MnCoAl2, (110) film, about 8 Å thick, with Ga for the outermost Al by r2SCAN -> D(E) averaged from about 0.2 eV below to about 0.2 eV above E_F 0.457 states/eV per atom, spin polarization around the Fermi energy -43.90 %, maximum local spin moment 3.509 μ_B